Simulation summary

GaN(101̄0) terminated by one F per top Ga and one H per top N, with 6.1 N/nm² substituted by 3 F apiece, 0.99 nm^2 surface supercell by r2SCAN+rVV10 (remark: from a provisional projection) → mean ICOHP of the intact back bonds to N before the modification (surface Ga bonded to 2 F of the added atoms) -5.63 eV, mean ICOHP of the intact back bonds to N after the modification (surface Ga bonded to 2 F of the added atoms) -5.76 eV
monoclinic HfO₂, Cu-S pair (Cuᵢ–S_O), charge +2, spin 1/2, on the O site with 3 Hf at a mean 2.08 Å, about C1 symmetry, nucleus: Cu with 3 O at 1.91 to 1.95 Å, 1 S at 2.25 Å and 2 Hf at 2.60 to 2.61 Å, part of the defect and with the most spin by DD-PBE0 on HSE06 geometries (remark: transition-metal guests' couplings missed their lab check; much of the isotropic part may be the PAW potential's error; the orbital term is left out, and may be large) → isotropic ⁶³Cu hyperfine coupling a -357 MHz
m-ZrO₂, Ti-Sc pair (TiZr–ScZr), charge 0, spin 1/2, about C1 symmetry, nucleus: O with 3 Zr at 2.06 to 2.23 Å, 2.59 Å from the atom with the most spin by hybrid DFT (HSE06) (remark: a lower, rearranged state exists) → net p spin on the atom (in its PAW sphere) 0.081 electrons
bare α-Al2O3(0001), N atom (bonded to H, and to O and Al of the surface; donating an H bond to O) of intact adsorbed NH, coverage 0.73 per nm² by PBEsol ΔSCF on r2SCAN+rVV10 geometries (remark: not checked against measurements; less sure, as electrons probably drifted into a level that the hole pulls down) → core-level N 1s binding-energy shift (relative to N bonded to 3 H in gaseous NH3) -1.84 eV
amorphous multicomponent oxide with In, Ga and Zn cations in a mole ratio of 1:2:1, O atom (bonded to 2 Ga and 1 Zn; to 3 Ga and 1 Zn without the defect; 3.47 Å from the defect) at an O vacancy with one H 3.3 Å away (charge -1; as H on metal; the missing O was bonded to 2 Ga and 1 Zn; the metals nearest to the vacant site are In at 1.5 Å, Ga at 1.8 Å, Zn at 2.1 Å, In at 3.2 Å and Ga at 3.3 Å) by DFT (r2SCAN) (remark: not checked against measurements; a learned potential made the glass; metals trap two of the electrons, and in HSE06 such forms are almost never as stable as charge +1; without the cell's charged background, about 0.2 eV higher per unit of positive charge; with the core hole its sign may differ) → initial-state O 1s binding-energy shift (relative to its element's mean in the defect-free film) -0.11 eV, initial-state O 1s binding-energy shift (relative to the same atom without the defect) -0.36 eV
AlCl3 adsorbed on Al-terminated θ-CuAl2(001) precovered with 2.2 Me-amd per nm², 1.83 nm² cell, Me-amd: N,N'-dimethylacetamidinate by rev-vdW-DF2 (remark: this method missed its lab check on clean surfaces; the layer has a lower arrangement that the search missed; the clean surface's cell may differ in width) → change in adsorption energy from the clean surface (positive if weaker) -0.42 eV
WC (space group P6̄m2, No. 187), WC-type, uniaxial strain perpendicular to (112̄0), lateral lattice parameters fixed by DFT-PBEsol → true tensile stress (at 18% tensile strain) 71.6 GPa, true tensile stress (at 21% tensile strain) 75.5 GPa, true tensile stress (at 24% tensile strain) 77.9 GPa, true tensile stress (at 27% tensile strain) 78.9 GPa, true tensile stress (at 30% tensile strain) 78.8 GPa, true tensile stress (at 33% tensile strain) 77.9 GPa
the reaction Rh(MeCp)(chd)* → Rh(cyclo[CH2CHCHCHCHCH])(MeCp)* + H* on Rh(100), chd: 1,3-cyclohexadiene by harmonic transition-state theory on optB88-vdW//rev-vdW-DF2 (remark: the same calculation in rev-vdW-DF2 missed its lab check on barriers; an adsorbed state has a lower form, perhaps behind a barrier; a lower path, on which other bonds change too, may exist) → log10 of the forward rate constant in s⁻¹ (200 °C) 4.4, log10 of the forward rate constant in s⁻¹ (300 °C) 5.8, log10 of the forward rate constant in s⁻¹ (400 °C) 6.8
H₃PO₄-induced splitting of the Si–N bond in a water-solvated silicon nitride cluster (SiF₃-NHSiH₃), 4 additional explicit water molecules, 1 M etchant, associative mechanism by LC-ωPBE-D3(BJ)/SMD//B3LYP-D4 (remark: this method missed its lab check; in ωB97M-V/SMD it lies below a neighboring minimum, so is no barrier from that side) → Gibbs energy of the fourth transition state relative to the separated reactants (H transfer, 25 °C) -42.0 kJ/mol
transformation of HF plus Ti(OH)₃(OSiF₃) into SiF₄ plus Ti(OH)₄ under aqueous conditions, undissociated species, c = 1 mol/L, pure H2O as implicit solvent only by PBE0-D3(BJ)/SMD//B3LYP-D4 (remark: checked against only a few measurements; the continuum hydrates HF too weakly) → Gibbs energy of reaction at 25 °C 6.8 kJ/mol
amorphous SiO₂ surface model (OH coverage = 4.1 nm⁻²), band of the O-H stretch of hydrogen-bonded OH bonded to Si (one mode per cell) at the reacting site after the step O-H* + (O)2Hf(NEtMe)2* → (O)3Hf(NEtMe)* + HNEtMe (earlier: Hf(NEtMe)4 binds at O-H and loses NEtMe as HNEtMe, then the grafted group loses NEtMe as HNEtMe to another O-H), supercell cross-section 1.5 nm² by rev-vdW-DF2 (remark: such values missed their lab check in r2SCAN+rVV10; one small patch, and a learned potential made the glass; the product may have lower forms) → harmonic wavenumber 3409 cm-1
FE PbTiO₃ (tetragonal, P4mm, (001) orientation) contacted on both sides by VN(001) electrodes shorted together, 16 cation planes thick, ending in TiO2 below and PbO above, rock-salt VN strained to fit the film, abrupt single-domain model, polarized toward the top interface, planes counted from the interface that the polarization points away from by r2SCAN+rVV10 (remark: not checked against measurements; the electrode is strained by up to 5.3%) → density of states at the Fermi level in cation plane 7 0.059 per eV per cation, density of states at the Fermi level in cation plane 8 0.00089 per eV per cation, density of states at the Fermi level in cation plane 9 0.083 per eV per cation, density of states at the Fermi level in cation plane 10 0.0015 per eV per cation, density of states at the Fermi level in cation plane 11 0.14 per eV per cation, density of states at the Fermi level in cation plane 12 0.0029 per eV per cation